Simulation summary

Within rev-vdW-DF2, the band of the N-C stretch of CH2 bonded to C and N (mixed with the N-C stretch of CH3 bonded to N; skeletal bend at Hf bonded to three N and O; one mode per cell) at the reacting site before the step O-H* + O-Hf(NEtMe)3* → (O)2Hf(NEtMe)2* + HNEtMe (earlier: Hf(NEtMe)4 binds at O-H and loses NEtMe as HNEtMe) on amorphous SiO2 with 4.1 OH per nm² (1.5 nm² cell) (remark: such values missed their lab check in r2SCAN+rVV10; one small patch, and a learned potential made the glass) is found to have a harmonic wavenumber of 1143 cm-1.

The band of the rock of CH3 bonded to Si (mixed with the wag of SiH2 bonded to C and Ge; the lower in wavenumber of 2 such; one mode per cell) at the reacting site after the step SiH3CH3(g) → SiH2CH3* + H* (at neighbouring atoms of two dimers in one row (bare Si and bare Ge)) on clean Si(001)-2×1 (2.4 nm² cell) was studied in r2SCAN+rVV10 (remark: the product may have lower forms), where its harmonic wavenumber equals 853 cm-1 and its harmonic wavenumber with D in place of H equals 666 cm-1.

Within r²SCAN, a Ge-on-Si substitution neighboring a Si-on-N antisite (Ge<sub>Si</sub>–Si<sub>N</sub>) in β-Si<sub>3</sub>N<sub>4</sub> (charge +3, Cs symmetry, local vibrational mode: the 4th highest of 4, mostly of atoms other than the defect's Si, in a phonon gap) (remark: its lab check passed, but had no case like this; may lie within the host's longitudinal optical band) is found to have a harmonic wavenumber of 758 cm-1 and a harmonic wavenumber (³⁰Si in place of ²⁸Si at the defect's Si) of 757 cm-1.

Within PBEsol at r2SCAN's lattice, a C-on-O substitution neighboring interstitial Cu (C<sub>O</sub>–Cu<sub>i</sub>) in m-HfO<sub>2</sub> (charge -1, at a 4-fold site of O, C1 symmetry, local vibrational mode: the only one) (remark: its lab check passed, but had no case like this; may lie within the host's longitudinal optical band) is found to have a harmonic wavenumber of 850 cm-1.